Calculated properties

Formula & Case & Theory & Remark & Result \\
\hline
bare copper(111) & reaction [C5H7O2]* + AlMe2(OiPr) → Me* + [C5H7O2]AlMe(OiPr)* (AlMe2(OiPr) = isopropoxodimethylaluminium) at a full inhibitor layer of acetylacetone (enol) (bound by Hacac → C5H7O2* + ½ H2; 2.7 per nm²), 1.48 nm² supercell & optB88-vdW//r2SCAN+rVV10 & not checked against measurements; a product has no bond to the surface, and might desorb & reaction energy (from the separated reactants to the adsorbed products) -2.41 eV \\
model SiOCH: methylated a-SiO2, 2.8 Si-CH3 nm⁻², 1.4 OH nm⁻² & reaction Ru(tmm)(CO)3 → Ru(tmm)(CO)2* + CO (Ru(tmm)(CO)3 = tricarbonyl(trimethylenemethane)ruthenium) at a full inhibitor layer of butyl(dimethylamino)dimethylsilane (bound by SiMe2(nBu)(NMe2) + H* → SiC6H15* + C2H7N; 0.7 per nm²), 1.45 nm² supercell & HSE06-D3(BJ)//r2SCAN+rVV10 & not checked against measurements; one patch of a glass that a learned potential made; the slab may have a lower form & reaction energy (from the separated reactants to the adsorbed products) 1.32 eV; reaction energy (from the separated reactants to the separated products) 1.54 eV \\
bare molybdenum(110) & reaction MoO2Cl2 → MoO2Cl* + Cl* at a full inhibitor layer of 1,3-dimethylimidazol-2-ylidene (bound by IMe → C5H7N2* + ½ H2; 2.6 per nm²), less one molecule per cell,, 1.54 nm² supercell & r2SCAN+rVV10 & not checked against measurements; its electronic state is in doubt & reaction energy (from the separated reactants to the adsorbed products) -4.60 eV \\
OSG (SiCOH) with one methyl group per three Si atoms (modeled as Si30C10O55H30) & reaction Si-O + H2O → Si-OH + H-O of one molecule with one Si-O bond, attack at the Si of one SiO4 unit, 1.6 Å bond taken as typical, leaving O shared by 2 Si with a bridging angle of 164° & PBE0-D3(BJ) on r2SCAN+rVV10 geometries & the same calculation in r2SCAN+rVV10 missed its lab check on reaction energies; the glass is a bond-switching model & reaction energy (from the free gas and the empty glass, negative if favourable) 0.45 eV \\
the reaction SiH2Br* → SiHBr* + H* on Si-terminated tetragonal WSi2(112) & - & r2SCAN+rVV10//rev-vdW-DF2 & not checked against measurements; the surface itself rearranges & reaction energy (each species adsorbed separately) -0.54 eV \\
bare ruthenium(0001) & reaction HfCp(NMe2)3 → Hf(C5H5)(NMe2)2* + NMe2* (HfCp(NMe2)3 = (cyclopentadienyl)tris(dimethylamido)hafnium) at a full inhibitor layer of trimethoxy(propyl)silane (bound by Si(nPr)(OMe)3 → SiC6H15O3* + ½ H2; 1.9 per nm²), 1.57 nm² supercell & r2SCAN+rVV10 & not checked against measurements; a product has no bond to the surface, and might desorb; the inhibitors move aside, over an unknown barrier & reaction energy (from the separated reactants to the adsorbed products) 1.26 eV \\
Si0.5Ge0.5(100)-(2×1), with one F on each dimer atom & etch step (*Si)2(*SiF)GeF + F2(g) → (*Si)2GeF2 + *SiF2 (F2 breaking the Ge-Si dimer bond), Ge site, starting bonds (Å): F 1.74, Si 2.40, Si 2.41, Si 2.46, cell 1.22 nm² & rev-vdW-DF2//r2SCAN+rVV10 & not checked against measurements; one random arrangement of the alloy & reaction energy (from the separated reactants to the product) -7.20 eV \\
the reaction AlCl2* → AlCl* + Cl* on Rh(211) & - & r2SCAN+rVV10//rev-vdW-DF2 & this method puts whole depositions too far uphill; the slab's lower magnetic state isn't used & reaction energy (each species adsorbed separately) -0.34 eV \\
reaction Hacac* → acac* + H* on Si-terminated CoSi2(111) & Hacac: acetylacetone (enol), acac: acetylacetonate & optB88-vdW//rev-vdW-DF2 & not checked against measurements & reaction energy (each species adsorbed separately) -0.55 eV \\
the reaction SiF2I* → SiF2* + I* on Si-terminated TaSi2(10-12) & - & r2SCAN+rVV10//rev-vdW-DF2 & not checked against measurements; the surface itself rearranges & reaction energy (each species adsorbed separately) -0.33 eV \\
amorphous Si3N4 with 4.3 F and 4.3 NH per nm² & etch step (*N)SiF3 + H(g) → *NH + SiF3(g) (H• breaking the last Si-N back bond, from the N side; once the site has reacted with 2 HF), at a site with one Si that starts bonded to F at 1.57, F at 1.58, F at 1.58 and N at 1.67 Å, whose 1.67 Å bond breaks, 1.16 nm² cell & rev-vdW-DF2//r2SCAN+rVV10 & not checked against measurements; its edge-sharing tetrahedra may be unusually reactive; one patch of a glass that a learned potential made; one site of one small amorphous model; the surface is metastable, as it has a lower form & reaction energy (from the separated reactants to the separated products) 0.28 eV; reaction energy (from the separated reactants to the adsorbed products, before desorption) -0.44 eV; desorption energy of the gaseous product 0.72 eV \\
dissociation of adsorbed AlF into adsorbed Al and F on Ir(111) & - & optB88-vdW//rev-vdW-DF2 & this method puts whole depositions too far uphill & reaction energy (each species adsorbed separately) 2.37 eV \\